CsF6KTe (P312); DFT-HSE06; strong-absorption edge at α = 10 × 10⁴ cm⁻¹: 5.535 eV; optical reflectance for 589 nm light: 3.591 %; refractive index at 589 nm: 1.468; k (589 nm): 0.000; refractive index at 193 nm: 0.905; k (193 nm): 1.269
MoSe2 (molybdenum selenide) (P-6m2), at 2 GPa; DFT-HSE06; strong-absorption edge at α = 10 × 10⁴ cm⁻¹: 2.081 eV; optical reflectance for 589 nm light: 41.48 %; refractive index at 589 nm: 4.558; k (589 nm): 0.512; refractive index at 193 nm: 1.595; k (193 nm): 2.478; vs experimental value: MoSe2 (P63/mmc) at ambient pressure: refractive index 4.22
S2Se3TeW3 (Cm), +2.25% [100]/[010] shear strain; rev-vdW-DF2; strong-absorption edge at α = 10 × 10⁴ cm⁻¹: 1.734 eV; optical reflectance for 589 nm light: 44.18 %; refractive index at 589 nm: 4.751; k (589 nm): 0.987; refractive index at 193 nm: 1.776; k (193 nm): 2.380
YLuN2 (yttrium lutetium nitride) (P-3m1), at 12 GPa; DFT-r2SCAN; strong-absorption edge at α = 10 × 10⁴ cm⁻¹: 1.081 eV; optical reflectance for 589 nm light: 26.03 %; refractive index at 589 nm: 2.804; refractive index at 193 nm: 2.451; k (193 nm): 0.946